Simulation summary

At the PBEsol level, Ru2Ni3PtAl6 (space group No. 123) shows an elastic tensor component C33 of 290.2 GPa, an elastic tensor component C44 of 107.2 GPa, a Poisson's ratio from the Hill-averaged bulk and shear moduli of 0.299, a vL (polycrystal) of 6.201 km/s, a transverse acoustic velocity vT in polycrystalline form of 3.322 km/s and a Debye temperature derived from elastic moduli of 473.5 K.
At the PBEsol level, RuRh2Al3 (space group P-3m1) shows an elastic tensor component C33 of 389.0 GPa, an elastic tensor component C44 of 126.8 GPa, a Poisson's ratio from the Hill-averaged bulk and shear moduli of 0.255, a vL (polycrystal) of 6.868 km/s, a transverse acoustic velocity vT in polycrystalline form of 3.941 km/s and a Debye temperature derived from elastic moduli of 553.1 K.
According to r2SCAN, Hf3GeO8 (space group No. 121) has an elastic tensor component C33 of 356.7 GPa, an elastic tensor component C44 of 16.29 GPa and a Poisson's ratio from the Hill-averaged bulk and shear moduli of 0.393.
At the r2SCAN level, BaCaPBr (space group No. 166) shows an elastic tensor component C33 of 18.27 GPa, an elastic tensor component C44 of 20.58 GPa, a Poisson's ratio from the Hill-averaged bulk and shear moduli of 0.284, a vL (polycrystal) of 3.351 km/s, a transverse acoustic velocity vT in polycrystalline form of 1.841 km/s and a Debye temperature derived from elastic moduli of 188.4 K.
At the r2SCAN level, LuOF (space group No. 166) shows an elastic tensor component C33 of 227.9 GPa, an elastic tensor component C44 of 91.32 GPa, a Poisson's ratio from the Hill-averaged bulk and shear moduli of 0.304, a vL (polycrystal) of 5.228 km/s, a transverse acoustic velocity vT in polycrystalline form of 2.776 km/s and a Debye temperature derived from elastic moduli of 399.2 K.
At the HSE03+SOC level, NbAgSi2 (space group No. 129) shows an elastic tensor component C33 of 228.9 GPa, an elastic tensor component C44 of 81.79 GPa, a Poisson's ratio from the Hill-averaged bulk and shear moduli of 0.292, a vL (polycrystal) of 6.099 km/s, a transverse acoustic velocity vT in polycrystalline form of 3.308 km/s and a Debye temperature derived from elastic moduli of 440.8 K.
At the rVV10 level, Ti2SSeTe2 (space group No. 160) shows an elastic tensor component C33 of 45.88 GPa, an elastic tensor component C44 of 9.76 GPa and a Poisson's ratio from the Hill-averaged bulk and shear moduli of 0.278.
According to PBEsol, Al3MoRu2 (space group P4/mmm) has an elastic tensor component C33 of 282.3 GPa, an elastic tensor component C44 of 134.0 GPa, a Poisson's ratio from the Hill-averaged bulk and shear moduli of 0.286, a vL (polycrystal) of 6.684 km/s, a transverse acoustic velocity vT in polycrystalline form of 3.659 km/s and a Debye temperature derived from elastic moduli of 506.8 K.
At the r2SCAN level, ZrAgAl (space group P-62m) shows an elastic tensor component C33 of 174.6 GPa, an elastic tensor component C44 of 76.55 GPa, a Poisson's ratio from the Hill-averaged bulk and shear moduli of 0.292, a vL (polycrystal) of 5.465 km/s, a transverse acoustic velocity vT in polycrystalline form of 2.962 km/s and a Debye temperature derived from elastic moduli of 370.7 K.
According to r2SCAN, La2Lu2Ge2O (space group No. 139) has an elastic tensor component C33 of 143.6 GPa, an elastic tensor component C44 of 32.74 GPa, a Poisson's ratio from the Hill-averaged bulk and shear moduli of 0.259, a vL (polycrystal) of 4.252 km/s, a transverse acoustic velocity vT in polycrystalline form of 2.426 km/s and a Debye temperature derived from elastic moduli of 280.8 K.
At the r2SCAN level, Hf4Mn (space group No. 87) (same cell size and shape as Ta4Mn) shows an elastic tensor component C33 of 344.9 GPa, an elastic tensor component C44 of 69.50 GPa, a Poisson's ratio from the Hill-averaged bulk and shear moduli of 0.343, a vL (polycrystal) of 4.412 km/s, a transverse acoustic velocity vT in polycrystalline form of 2.157 km/s and a Debye temperature derived from elastic moduli of 283.0 K.
According to PBEsol, Mg2ScBiO6 (space group R3) has an elastic tensor component C33 of 226.0 GPa, an elastic tensor component C44 of 83.21 GPa, a Poisson's ratio from the Hill-averaged bulk and shear moduli of 0.271, a vL (polycrystal) of 6.638 km/s, a transverse acoustic velocity vT in polycrystalline form of 3.721 km/s and a Debye temperature derived from elastic moduli of 545.7 K.
At the LDA level, In3N2As (space group No. 119) shows an elastic tensor component C33 of 111.0 GPa, an elastic tensor component C44 of 38.88 GPa, a Poisson's ratio from the Hill-averaged bulk and shear moduli of 0.367, a HV (empirical estimate) of 4.418 GPa, a vL (polycrystal) of 4.608 km/s and a transverse acoustic velocity vT in polycrystalline form of 2.113 km/s.
According to PBEsol, CrRu8 (space group No. 139) has an elastic tensor component C33 of 490.4 GPa, an elastic tensor component C44 of 247.2 GPa, a Poisson's ratio from the Hill-averaged bulk and shear moduli of 0.269, a vL (polycrystal) of 6.918 km/s, a transverse acoustic velocity vT in polycrystalline form of 3.891 km/s and a Debye temperature derived from elastic moduli of 545.6 K.
According to PBEsol, Mg2Y3Ga (space group No. 164) has an elastic tensor component C33 of 116.0 GPa, an elastic tensor component C44 of 26.06 GPa, a Poisson's ratio from the Hill-averaged bulk and shear moduli of 0.259, a vL (polycrystal) of 4.615 km/s, a transverse acoustic velocity vT in polycrystalline form of 2.633 km/s and a Debye temperature derived from elastic moduli of 299.5 K.
At the r2SCAN level, SrAgSn (space group No. 189) shows an elastic tensor component C33 of 81.84 GPa, an elastic tensor component C44 of 29.52 GPa, a Poisson's ratio from the Hill-averaged bulk and shear moduli of 0.272, a vL (polycrystal) of 3.525 km/s, a transverse acoustic velocity vT in polycrystalline form of 1.974 km/s and a Debye temperature derived from elastic moduli of 218.4 K.